Computed values

Crystal, Symmetry, System, Method, Remark, Result
4H-SiC, -, "tantalum incorporated on the silicon sublattice (Ta_Si), most stable configuration of each charge state", DFT (r2SCAN), not checked against measurements, "lowest principal value of the elastic dipole (positive if it expands the crystal) (charge +1, Fermi level at the valence band top) 4.0 eV; middle principal value of the elastic dipole (positive if it expands the crystal) (charge +1, Fermi level at the valence band top) 13.6 eV; highest principal value of the elastic dipole (positive if it expands the crystal) (charge +1, Fermi level at the valence band top) 13.6 eV"
wurtzite GaN, -, "gallium–nitrogen divacancy (V_Ga–V_N), most stable configuration of each charge state", hybrid DFT (HSE06), not checked against measurements, "lowest principal value of the elastic dipole (positive if it expands the crystal) (charge -1, Fermi level at the valence band top) -5.8 eV; middle principal value of the elastic dipole (positive if it expands the crystal) (charge -1, Fermi level at the valence band top) -2.1 eV; highest principal value of the elastic dipole (positive if it expands the crystal) (charge -1, Fermi level at the valence band top) 1.9 eV"
cubic Nb, "Im-3m, no. 229", "silicon–vacancy pair (Si_Nb–V_Nb), in the lowest-energy configuration along its migration path", RPBE, the same calculation in PBEsol missed its lab check, lowest principal value of the elastic dipole (positive if it expands the crystal) -15.2 eV; middle principal value of the elastic dipole (positive if it expands the crystal) -15.2 eV; highest principal value of the elastic dipole (positive if it expands the crystal) -12.5 eV
m-HfO2, -, "cobalt incorporated on the hafnium sublattice (Co_Hf), most stable configuration of each charge state", hybrid DFT (HSE06), the supercell may bias an open shell's anisotropy; not checked against measurements, "lowest principal value of the elastic dipole (positive if it expands the crystal) (charge -1, Fermi level at the valence band top) -7.2 eV; middle principal value of the elastic dipole (positive if it expands the crystal) (charge -1, Fermi level at the valence band top) -2.8 eV; highest principal value of the elastic dipole (positive if it expands the crystal) (charge -1, Fermi level at the valence band top) -0.7 eV"